First-principles data

amorphous InGaZnO4, In atom (bonded to 6 O; 3.23 Å from the defect) at interstitial H (charge -1; as a hydroxyl; nearest metals Ga at 2.6 Å, Zn at 2.6 Å, Zn at 2.8 Å, In at 2.9 Å and In at 3.1 Å)
functional: r2SCAN
remark: not checked against measurements; a learned potential made the glass; metals trap two of the electrons, and in HSE06 such forms are almost never as stable as charge +1; without the cell's charged background, about 0.2 eV higher per unit of positive charge; with the core hole its sign may differ
initial-state chemical shift of the In 1s binding energy from its mean in the defect-free film: 0.27 eV
initial-state In 1s core-level shift (CLS) from the same atom's binding energy in the pristine structure: -0.09 eV

amorphous In-Ga-Zn oxide (In:Ga:Zn = 5:1:6), In atom (with a share of the trapped electrons; neighbours O at 2.06, 2.13, 2.25 and 2.27 Å; nearest metal Zn at 3.18 Å; 1.96 Å from the defect) at an O vacancy holding one H (charge -1; as H on metal; the missing O was bonded to 1 In, 1 Ga and 1 Zn; nearest metals In at 1.7 Å, In at 2.0 Å, In at 2.3 Å, Zn at 2.3 Å and Zn at 3.7 Å)
functional: r2SCAN
remark: not checked against measurements; a learned potential made the glass; the structure isn't a minimum in HSE06; metals trap two of the electrons, and in HSE06 such forms are almost never as stable as charge +1; without the cell's charged background, about 0.2 eV higher per unit of positive charge; with the core hole its sign may differ
initial-state chemical shift of the In 1s binding energy from its mean in the defect-free film: 0.19 eV
initial-state In 1s core-level shift (CLS) from the same atom's binding energy in the pristine structure: 0.17 eV